| Crystal | Space group | Case | Method | Remark | Enthalpy of formation [eV per atom] | measured |
|---|---|---|---|---|---|---|
| MoCrN | P4/nmm | - | MACE-MPA-0 (machine-learned potential) | - | -0.31 | - |
| NbWGe | P6̄2m | - | revTPSS | doubtful: it includes the strain energy of another functional's geometry | -0.30 | - |
| Ba₄Cu₂Sb₃P | Cm | - | LDA | doubtful: it includes the strain energy of another functional's geometry | -0.77 | - |
| TaAu | P4/nmm | superlattice with 2/2 periodicity | HSE06 | doubtful: it includes the strain energy of another functional's geometry | -0.08 | - |
| Zn₂SnGeP₄ | I4̄ | - | SCAN | doubtful: it includes the strain energy of another functional's geometry | -0.23 | - |
| ZnFeP₂O₇ | P1 | - | WC | doubtful: it includes the strain energy of another functional's geometry | -1.85 | - |
| Zr₂CSb | R3̄m | - | WC | doubtful: it includes the strain energy of another functional's geometry | -0.83 | - |
| CaCu₃Si | I4mm | - | LDA | - | -0.23 | - |
| LaAgInGa₂ | Imm2 | - | PBEsol | - | -0.48 | - |
| N₂Te₃O₂ | C2/c | - | rVV10 | - | 0.14 | - |
| SnCO₂Cl | C2/m | - | r2SCAN+rVV10 | - | -1.27 | - |
| CdLaZnIn₂ | I4mm | - | PBEsol | - | -0.39 | - |
| Ti₂Co₃Al | P4/mmm | - | BLYP | doubtful: it includes the strain energy of another functional's geometry | -0.46 | - |
| Ga₃P₂As | Imm2 | - | r2SCAN | - | -0.50 | - |
| SrRhCl6 | R-3m | - | r2SCAN | doubtful: it relaxed to a cell whose proportions differ from the given one's by over 8% | -1.41 | - |
| CdZn₃O₄ | P4̄m2 | - | PBEsol | - | -1.33 | - |
| AcCuSO₆ | P312 | - | r2SCAN | - | -1.68 | - |
| Y₂Ag₃Pt₃P₂ | Fmm2 | - | TM | - | -0.59 | - |
| SrAg₂O₂ | P3̄m1 | - | HSE06 | - | -1.00 | - |
| ZrGeO₄ | I4̄m2 | - | RPA@r2SCAN | - | -2.61 | - |
| Au₄Al₃ | I4/mmm | - | SevenNet-0 (machine-learned potential) | - | -0.34 | - |
| LiBa₂CuAs₂ | P6̄m2 | - | PET-MAD-S 1.6+D3(BJ) (machine-learned potential) | - | -1.05 | - |
| L12 Ni3Sn | Pm-3m | - | r2SCAN+rVV10 | - | -0.16 | Ni3Sn (LT, P63/mmc): formation enthalpy = -93.8 kJ/mol, or -0.243 eV/atom (298 K) |
| CdHg₂ZnTe₄ | P3m1 | - | r2SCAN | - | -0.36 | - |